formula & symmetry & method & absorption cross section per unit volume of a small sphere in water from 400 to 700 nm [μm²/μm³] & absorption cross section per unit volume of a small sphere in water from 700 to 1350 nm [μm²/μm³] \\
\hline
MgPd$_{9}$Y$_{2}$ & #123 & r2SCAN & 11 & 7.9 \\
Ti2Ir2In & P4/mbm & r2SCAN & 10 & 4.0 \\
SbSe$_{3}$Sn$_{2}$ & #71 & r2SCAN+rVV10 & 9.8 & 3.6 \\
Zr4BiAs2P & P-6m2 & r2SCAN & 17 & 5.0 \\